free-standing (111) slab of monoclinic (P21/c) HfO$_2$ with 5 cation layers, adsorbate density 3 HCl/49 Å² on each face by one-shot HSE06 on r2SCAN+rVV10 orbitals and geometries (remark: not checked against measurements; sensitive to the arrangement of H; the k-mesh can miss a band edge) -> surface ionization potential on the side where the vacuum level lies higher 8.21 eV, ionisation energy I measured to the lower of the slab's two vacuum levels 8.15 eV, electron affinity χ on the side with the higher vacuum level 3.05 eV, χ (surface with lower E$_{vac}$) 2.99 eV, calculated band gap E$_g$ (counting any surface states) 5.16 eV
unsupported (10-10) slab of corundum-type α-Al$_2$O$_3$ (space group R-3c) containing 8 cation layers, clean slab, indexed to a 4.8 × 4.8 × 13.0 Å bulk cell by one-shot HSE06 on r2SCAN+rVV10 orbitals and geometries (remark: not checked against measurements; the k-mesh can miss a band edge) -> ionisation potential averaged over the two faces 8.09 eV, E$_{vac}$ − E$_{CBM}$ averaged over both faces 2.55 eV, calculated band gap E$_g$ (counting any surface states) 5.54 eV
(100) slab in vacuum with 5 cation layers cleaved from bulk rock-salt MgO (space group Fm-3m), bare surfaces by HSE06 on r2SCAN+rVV10 geometries (remark: not checked against measurements; the k-mesh can miss a band edge) -> ionisation potential averaged over the two faces 6.10 eV, E$_{vac}$ − E$_{CBM}$ averaged over both faces 1.10 eV, calculated band gap E$_g$ (counting any surface states) 4.99 eV
a free-standing (011) film of 8 cation layers cut from polar orthorhombic (Pca21) Hf0.5Zr0.5O2, polar axis c, Hf and Zr in alternate planes, with 4 H2O taken up on each face per 37 Å² cell by r2SCAN+rVV10 (remark: the same calculation in HSE06 missed its lab check; some molecules are loosely bound and turn easily; sensitive to the arrangement of H; the k-mesh can miss a band edge) -> depth of the bulk valence band maximum below the vacuum level of the positive polar face 4.91 eV, ionization energy (IE) from the bulk VBM at the face with negative polarization charge 6.79 eV
free-standing (100) slab of monoclinic (P21/c) ZrO$_2$ with 6 cation layers, 1 O per face in a 28 Å² surface unit cell, each replaced with 2 F by r2SCAN+rVV10 (remark: not checked against measurements; the k-mesh can miss a band edge) -> ionisation potential averaged over the two faces 9.00 eV, E$_{vac}$ − E$_{CBM}$ averaged over both faces 4.70 eV, calculated band gap E$_g$ (counting any surface states) 4.30 eV
free-standing β-Ga$_2$O$_3$ (001) slab (C2/m phase) with 6 cation layers, indices based on a 12.2 × 3.0 × 5.8 Å unit cell, +2% in-plane biaxial strain, no adsorbates by one-shot HSE06 on r2SCAN+rVV10 orbitals and geometries (remark: not checked against measurements; the k-mesh can miss a band edge) -> ionisation potential averaged over the two faces 9.03 eV, E$_{vac}$ − E$_{CBM}$ averaged over both faces 5.92 eV, calculated band gap E$_g$ (counting any surface states) 3.11 eV
unsupported 2-cation-layer slab model of the brookite TiO$_2$ (010) surface, clean slab, indexed to a 9.2 × 5.4 × 5.1 Å bulk cell by HSE06 on r2SCAN+rVV10 geometries (remark: not checked against measurements; the film left that phase as it relaxed, and what it became depends on the search; the k-mesh can miss a band edge) -> ionisation potential averaged over the two faces 9.34 eV, E$_{vac}$ − E$_{CBM}$ averaged over both faces 4.24 eV, calculated band gap E$_g$ (counting any surface states) 5.11 eV
12-cation-layer CeO$_2$(110) slab (fluorite, Fm-3m) in vacuum, bare surfaces by one-shot HSE06 on r2SCAN+rVV10 orbitals and geometries (remark: not checked against measurements; the k-mesh can miss a band edge) -> ionisation potential averaged over the two faces 5.67 eV
isolated slab of 6 cation layers cleaved from bulk rutile SnO$_2$ (P42/mnm) along the (101) plane, adsorbate density 1 HF/27 Å² on each face by r2SCAN+rVV10 (remark: not checked against measurements; sensitive to the arrangement of H; the k-mesh can miss a band edge) -> ionisation potential averaged over the two faces 8.39 eV, E$_{vac}$ − E$_{CBM}$ averaged over both faces 6.49 eV, calculated band gap E$_g$ (counting any surface states) 1.90 eV
free-standing wz-ZnO(11-20) (bulk space group P6_3mc, thickness of 10 cation layers), adsorbate density 2 H$_2$O/29 Å² on each face by one-shot HSE06 on r2SCAN+rVV10 orbitals and geometries (remark: not checked against measurements; sensitive to the arrangement of H; the k-mesh can miss a band edge) -> surface ionization potential on the side where the vacuum level lies higher 6.82 eV, ionisation energy I measured to the lower of the slab's two vacuum levels 6.79 eV, electron affinity χ on the side with the higher vacuum level 3.88 eV, χ (surface with lower E$_{vac}$) 3.86 eV, calculated band gap E$_g$ (counting any surface states) 2.94 eV